DFT results

## MgCu2-type BaRh2
r2SCAN meta-GGA results
D(E) averaged from about 0.2 eV below to about 0.2 eV above EF: 1.124 states/eV per atom
direction-averaged Drude plasma frequency: 4.089 eV
product of resistivity and electron mean free path, averaged over directions: 9.803 10⁻¹⁶ Ω m²

## SrRu2P2 in I4/mmm, tetragonal
DFT (PBEsol) results
D(E) averaged from about 0.2 eV below to about 0.2 eV above EF: 0.327 states/eV per atom
GH: 59.48 GPa
Young's modulus E in the Hill approximation: 147.5 GPa
single-crystal elastic constant C11: 251.5 GPa
single-crystal elastic constant C12: 104.3 GPa
single-crystal elastic constant C13: 54.46 GPa

## TiMoC in R3m, rhombohedral, with the lattice vectors of WMoC
WC results
D(E) averaged from about 0.2 eV below to about 0.2 eV above EF: 0.720 states/eV per atom
Fermi velocity averaged over the Fermi surface: 2.605 10⁵ m/s

## hcp yttrium in P63/mmc, hexagonal, under biaxial strain of -0.75% in the (11-20) plane
PBEsol+SOC results
D(E) averaged from about 0.2 eV below to about 0.2 eV above EF: 1.922 states/eV per atom
Fermi velocity averaged over the Fermi surface: 2.628 10⁵ m/s

## fluorite-type titanium hydride
DFT (PBE) results
D(E) averaged from about 0.2 eV below to about 0.2 eV above EF: 0.587 states/eV per atom
Fermi velocity averaged over the Fermi surface: 1.920 10⁵ m/s

## L21 ScCu2In
DFT (PBEsol) results
D(E) averaged from about 0.2 eV below to about 0.2 eV above EF: 0.362 states/eV per atom
Fermi velocity averaged over the Fermi surface: 6.084 10⁵ m/s
GH: 51.51 GPa
Young's modulus E in the Hill approximation: 133.8 GPa
single-crystal elastic constant C11: 146.5 GPa
single-crystal elastic constant C12: 93.08 GPa

## hcp rhenium
r2SCAN meta-GGA results
remark: doubtful
D(E) averaged from about 0.2 eV below to about 0.2 eV above EF: 0.796 states/eV per atom

## GaAlNP in Pmm2, orthorhombic
r2SCAN meta-GGA results
remark: doubtful
D(E) averaged from about 0.2 eV below to about 0.2 eV above EF: 0.016 states/eV per atom

## rock-salt yttrium monosulfide in Fm-3m, cubic, under biaxial strain of -1.6% in the (001) plane
rev-vdW-DF2 results
D(E) averaged from about 0.2 eV below to about 0.2 eV above EF: 0.427 states/eV per atom
Fermi velocity averaged over the Fermi surface: 9.071 10⁵ m/s
E_strained − E_unstrained: 9.569 meV per atom
⟨σ∥⟩ (tension positive): -4.807 GPa

## TaTi2C3 in P-3m1, trigonal
DFT (PBE) results
D(E) averaged from about 0.2 eV below to about 0.2 eV above EF: 0.260 states/eV per atom

## CuIr in P4/mmm, tetragonal
DFT (PBE) results
D(E) averaged from about 0.2 eV below to about 0.2 eV above EF: 1.571 states/eV per atom
Fermi velocity averaged over the Fermi surface: 3.354 10⁵ m/s

## rock-salt silicon carbide in Fm-3m, cubic
DFT (PBEsol) results
D(E) averaged from about 0.2 eV below to about 0.2 eV above EF: 0.137 states/eV per atom
ΔE relative to P63mc (form 1): 657.1 meV per atom

## delta′-niobium nitride
DFT (PBE) results
D(E) averaged from about 0.2 eV below to about 0.2 eV above EF: 0.212 states/eV per atom
Fermi velocity averaged over the Fermi surface: 4.340 10⁵ m/s

## RuNi in R-3m, rhombohedral
RPBE results
D(E) averaged from about 0.2 eV below to about 0.2 eV above EF: 1.482 states/eV per atom
Fermi velocity averaged over the Fermi surface: 3.374 10⁵ m/s

## L10 PtZn in P4/mmm
DFT-LDA results
D(E) averaged from about 0.2 eV below to about 0.2 eV above EF: 0.209 states/eV per atom
Fermi velocity averaged over the Fermi surface: 11.79 10⁵ m/s
direction-averaged Drude plasma frequency: 7.613 eV
ωp (basal plane): 6.821 eV
c-axis unscreened plasma energy: 8.990 eV
product of resistivity and electron mean free path, averaged over directions: 10.28 10⁻¹⁶ Ω m²

## TiMoN2 in P-6m2, hexagonal
AM05 results
D(E) averaged from about 0.2 eV below to about 0.2 eV above EF: 0.338 states/eV per atom
Fermi velocity averaged over the Fermi surface: 2.082 10⁵ m/s

## iridium oxide in P42/mnm, tetragonal, at p = 1.5 GPa
DFT (PBEsol) results
D(E) averaged from about 0.2 eV below to about 0.2 eV above EF: 0.470 states/eV per atom
direction-averaged Drude plasma frequency: 3.956 eV
ωp (basal plane): 4.267 eV
c-axis unscreened plasma energy: 3.247 eV
product of resistivity and electron mean free path, averaged over directions: 11.89 10⁻¹⁶ Ω m²
basal-plane ρλ: 10.66 10⁻¹⁶ Ω m²

## CsCl-type MgPd in Pm-3m
optB86b-vdW results
D(E) averaged from about 0.2 eV below to about 0.2 eV above EF: 0.450 states/eV per atom
Fermi velocity averaged over the Fermi surface: 7.970 10⁵ m/s
direction-averaged Drude plasma frequency: 7.716 eV
product of resistivity and electron mean free path, averaged over directions: 7.954 10⁻¹⁶ Ω m²

## rhombohedral antimony in R-3m, rhombohedral, under biaxial strain of +2% in the (10-10) plane, other dimensions fixed
DFT (PBEsol) results
remark: doubtful
D(E) averaged from about 0.2 eV below to about 0.2 eV above EF: 0.071 states/eV per atom
direction-averaged Drude plasma frequency: 2.387 eV

## LaNi2P2 in I4/mmm, tetragonal
r2SCAN meta-GGA results
D(E) averaged from about 0.2 eV below to about 0.2 eV above EF: 0.374 states/eV per atom

## WMoCAl in P3m1, on the lattice of WMoCSi
DFT-LDA results
D(E) averaged from about 0.2 eV below to about 0.2 eV above EF: 0.478 states/eV per atom
Fermi velocity averaged over the Fermi surface: 3.881 10⁵ m/s

## D022 titanium trialuminide in I4/mmm, tetragonal
DFT (PBEsol) results
D(E) averaged from about 0.2 eV below to about 0.2 eV above EF: 0.430 states/eV per atom
Fermi velocity averaged over the Fermi surface: 4.644 10⁵ m/s
direction-averaged Drude plasma frequency: 4.245 eV
ωp (basal plane): 4.372 eV
c-axis unscreened plasma energy: 3.980 eV
product of resistivity and electron mean free path, averaged over directions: 14.43 10⁻¹⁶ Ω m²

## TiVB2 in P4/mmm, on the lattice of TiVC2
PBEsol+SOC results
D(E) averaged from about 0.2 eV below to about 0.2 eV above EF: 0.335 states/eV per atom
Fermi velocity averaged over the Fermi surface: 6.388 10⁵ m/s

## WMoIrAg in Pmm2
DFT (PBE) results
D(E) averaged from about 0.2 eV below to about 0.2 eV above EF: 0.709 states/eV per atom
Fermi velocity averaged over the Fermi surface: 3.840 10⁵ m/s